Simulation summary

When ScTaCo<sub>2</sub>Sb<sub>2</sub> in No. 122 is calculated with GGA-PBE, the net moment is 0.00 μB per atom.
We ran r2SCAN+U on Ra<sub>2</sub>Fe<sub>2</sub>O<sub>5</sub> in No. 139 and found that its largest atomic moment is 3.70 μB, its magnetisation is 0.00 T and its lead of parallel spins over the best other order is -276 meV per magnetic atom.
We ran r²SCAN on BeBN in No. 63 and found that its volume is 8.3 Å³ per atom.
We ran HSE on NaCl-type BaPo and found that its theoretical least direct gap is 2.59 eV.
We ran r2SCAN+rVV10 on AgAuSe<sub>2</sub> in No. 12 and found that its volume is 22.3 Å³ per atom.
We ran r²SCAN on NbReSi<sub>4</sub> in No. 123 and found that its net moment is 0.00 μB per atom.
When YOs3Si2 in P6/mmm is calculated with r²SCAN, the density is 12.25 g/cm³, the energy above competing phases is 185 meV/atom, the cohesive energy is 6.77 eV/atom and the states at Fermi level is 0.71 per eV per atom.
When PmMgAg<sub>2</sub> in No. 225 is calculated with r²SCAN, the bulk modulus is 68 GPa.